Calculated properties

[rev-vdW-DF2] Rb₂CaBrClI₂ (Immm) (remark: doubtful: the cell and its end members may not have kept one structure): Rb₂CaCl₂I₂–Rb₂CaBr₂I₂ mixing energy (I4/mmm endmembers as reference) = 0.996 meV atom⁻¹